Computed values

Mg2Zr3N5 in I4/mmm by r2SCAN+rVV10 → calculated band gap 0.00 eV
Sn₂Ge (tin germanide) in P4₃2₁2, tetragonal, temperature: 300 by Boltzmann equation in PET-MAD, on a structure that the potential relaxed and DFT didn't → average lattice thermal conductivity at 300 K from the Boltzmann transport equation with a machine-learned potential 5.28 W/(m·K), phonon thermal conductivity in the direction of highest conductivity at 300 K from Boltzmann transport calculations with an ML potential 5.92 W/(m·K), LTC in the most thermally resistive direction at 300 K from the phonon Boltzmann equation with MLIP force constants 4.00 W/(m·K), κL anisotropy (max/min) at 300 K from the phonon BTE with an ML potential 1.48, κL,avg (300 K, isotopically pure, BTE, MLIP) 5.36 W/(m·K), mean frequency-normalised phonon linewidth at 300 K from MLIP-based Boltzmann transport 1.36 %
Nb₁₃Ge₃ (niobium germanide) in Fm-3, cubic, spin-orbit: if heavy by anisotropic Eliashberg theory in r2SCAN → anisotropic Eliashberg Tc with the r2SCAN functional (incl. SOC correction, if any) 19.2 K
MgGaCrO₄ (magnesium gallium chromium oxide) in P4₁22, tetragonal by r2SCAN+U → magnetic moment per atom 0.00 μB per atom
Hf₄O₅N₂ in I4cm, tetragonal by DFT-r2SCAN → magnetic moment per atom 0.00 μB per atom
GdCuO₃ (gadolinium copper oxide) in Pbcm, orthorhombic by DFT-r2SCAN → V/N 12.5 Å^3/atom
Mg4B6O12S in I-43m by DFT-HSE06 → calculated smallest direct gap 7.29 eV
Li-Cu-Sn compound LiCu₂Sn in Fm-3m, cubic, (111) slab by DFT-r2SCAN → surface energy γ 0.85 J m⁻²